DFT results

According to r2SCAN, nitrogen at an interstitial site (N_i) in 3C-silicon carbide (net spin 1 μB at charge +2 and 0 μB at charge +1) (remark: the spin is unsure; a lower electronic state was found; such values missed their lab check) has an emission FWHM at 0 K for electron capture in charge state +2 of 0.42 eV.

At the r²SCAN-D4//rev-vdW-DF2 level, solid Fe(C6H4NS)(C5H5) (molecular crystal, space group Pnma, 4 formula units per primitive cell) (remark: the same calculation in rev-vdW-DF2 missed its lab check on differences between like compounds; melting and decomposition are ignored; this method overstates metal-organics' vapor pressures, on average over tenfold) shows a log10 vapour pressure (Pa) at 25 °C of -0.5, a log10 vapour pressure (Pa) at 75 °C of 1.8, a log10 vapour pressure (Pa) at 125 °C of 3.6, a log10 vapour pressure (Pa) at 175 °C of 4.9 and a temperature at which the vapour pressure of the solid reaches 1 Torr of 356 K.

At the rev-vdW-DF2 on r²SCAN+rVV10 geometries level, a single Br atom interacting with a perfect free-standing monolayer of 1H-MoS2 (at the transition state for passing through) (remark: bonds of the sheet break open; new bonds form within the sheet; the top may be in a higher spin state) shows a total spin magnetic moment of 1 μ_B.

At the DD-PBE0 on HSE06 geometries level, a hafnium–magnesium defect pair (HfGa–MgGa) in monoclinic gallium oxide (charge +1, spin 1/2, on the Ga site with 6 O at a mean 2.00 Å and the Ga site with 6 O at a mean 2.00 Å, about C1 symmetry, nucleus: Mg with 6 O at 1.98 to 2.12 Å, part of the defect, 2.12 Å from the atom with the most spin) shows a net spin within the atom's Voronoi cell of -0.003 electrons.

According to r²SCAN molecular dynamics, the recoil ejection of HfCl3 from the surface of a-HfO2, initially bare, after adding HCl at 5.0 nm⁻² (kick along the outward normal to the group HfCl3 as a whole with ligands that it shared with its neighbours, which has 3 Hf-O and 2 Cl-Hf bonds to the surface and whose Hf lies 2.27 Å below the highest atom, 1.19 nm² cell at 0 K, one trajectory after a recoil of 11.77 eV, the departing fragment being the kicked atoms with any ligands that hung on them, less any that have broken away) (remark: may be off, as the trajectory didn't conserve energy well; a learned potential made the glass) has a sphere-projected magnetic moment of the leaving fragment at 231.97 fs of 0.00 μ_B, a sphere-projected magnetic moment of the leaving fragment at 280.81 fs of 0.00 μ_B and a sphere-projected magnetic moment of the leaving fragment at 336.7 fs of 0.00 μ_B.

According to LAK on r²SCAN geometries, a Ga atom (bonded to 5 O; 3.55 Å from the defect) at an O vacancy (charge +2; the missing O was bonded to 2 In and 1 Ga; nearest metals In at 1.9 Å, In at 2.3 Å, Ga at 2.6 Å, Ga at 3.1 Å and In at 3.2 Å) in amorphous In-Ga mixed oxide with a molar In-to-Ga ratio of 1:1 (remark: such values missed their lab check; a learned potential made the glass) has a C_Q (e²qQ/h) of ⁷¹Ga of -19.4 MHz.

According to HSE06, a nitrogen–vacancy defect pair (NO–VMg) in periclase (magnesium oxide) (charge +1, spin 1, about Cs symmetry, nucleus: Mg with 6 O at 2.03 to 2.26 Å, 2.81 Å from the atom with the most spin, mean of 2 alike) has a ²⁵Mg quadrupolar coupling constant C_Q of 6.61 MHz, an asymmetry parameter of the electric-field-gradient (EFG) tensor of 0.49, a net spin within the atom's Voronoi cell of 0.006 electrons, a s-orbital spin population in the atom's PAW sphere of 0.001 electrons and a p-projected spin magnetization within the atom's PAW sphere of 0.001 electrons.

At the r2SCAN level, a-In-Ga-Zn-O (In:Ga:Zn = 1:1:2) containing an O_i defect (at a site where it rests at charge 0 as a peroxide ion, with O bonded to Ga at 1.89 Å, Ga at 1.97 Å, and O bonded to Zn at 2.10 Å, In at 2.14 Å) (remark: a learned potential made the glass; not checked against measurements, and a related check on crystals missed; the RPA puts such levels lower in energy; one site in one model; includes a lasting rearrangement of the glass) shows a charge-state transition level (0/-2) under the CBM of 1.07 eV.

According to DD-r²SCAN, Mg on Al's site in alpha-Al2O3 [R-3c] (net spin 2 μB at charge +1 and 1 μB at charge 0) has a configuration coordinate displacement ΔQ for the +1/0 transition of 1.98 amu^½ Å and a largest single-atom relaxation between charge states +1 and 0 of 0.23 Å.

According to optB88-vdW//rev-vdW-DF2, H2O* → OH* + H* on acac-precovered Ir(211) (1.6 acac/nm²) (1.82 nm² cell, acac: acetylacetonate) (remark: the same calculation in rev-vdW-DF2 missed its lab check on clean surfaces' barriers; the layer rearranges into a lower form than its reference; the layer has a lower arrangement that the search missed; counts from the reactant's rearranged layer; the top may be too high, as its layer is in a higher form than the reactant's; the search may have missed a lower arrangement of the layer) has an E_TS − E_IS, with the adsorbed reactant as initial state of 0.80 eV.

According to r²SCAN molecular dynamics, one impact of a neutral 15 eV Ar atom on clean amorphous InGaZnO4 surface (incident along the normal, aimed at a point 0.1 Å from the highest In atom, on a line that passes 1.69 Å from O at the top and 0.10 Å from In 1.2 Å below the top, slab at 0 K, depths below the host's highest atom, negative above it) (remark: one trajectory, not a mean; a learned potential made the glass) has a ΔE_pot at 54.1 fs of 3.62 eV, a ΔE_pot at 66.8 fs of 3.31 eV, a ΔE_pot at 79.3 fs of 3.29 eV, a ΔE_pot at 122.3 fs of 5.11 eV and a ΔE_pot at 206.3 fs of 4.75 eV.

According to HSE06-D3(BJ)//r²SCAN+rVV10, the reaction Hf* + F* + Hacac(g) → Hf(acac)* + HF(g) at a top Hf atom (originally bonded to 6 F) on HfF4 (-111) surface (1.78 nm² cell) (remark: not checked against measurements) has a reaction energy of the ligand's uptake of -0.87 eV.